Formula; Space group; System; Functional; Computed energy gap [eV]
ordered ScSb0.5As0.25P0.25; #164; -; DFT-PBEsol; 0.00
MnFe2Pt2Pd5; #99; (001)-plane biaxial strain: -0.8%; DFT (LDA); 0.00
Co3Pt2PdNi2; #47; -; DFT-PBEsol; 0.00
In4Al2Sb3As3; #115; (001)-plane biaxial strain: -1.2%; DFT-HSE06; 0.40
ordered ZnS0.25Se0.5Te0.25; #25; pressurized to 4 GPa; DFT-PBEsol; 1.11
BiTiO3; #194; in the GdTiO3 lattice; DFT (LDA); 0.00
Nb2Cr3Mo4; #164; -; HISS; 0.00
Nb3Co2Al3; #189; -; DFT-r2SCAN; 0.00